## Ba$_3$InAlSi$_2$ (Imm2)
r2SCAN meta-GGA results
elastic tensor component C$_{44}$: 21.2 GPa
elastic tensor component C$_{55}$: 13.3 GPa
elastic tensor component C$_{66}$: 30.9 GPa

## C$_{16}$H$_7$CuN$_9$ (P$\bar{1}$)
r2SCAN+rVV10 results
elastic tensor component C$_{11}$: 24.8 GPa
elastic tensor component C$_{12}$: 7.5 GPa
elastic tensor component C$_{13}$: 15.9 GPa
elastic tensor component C$_{22}$: 16.3 GPa
elastic tensor component C$_{23}$: 14.6 GPa
elastic tensor component C$_{33}$: 38.5 GPa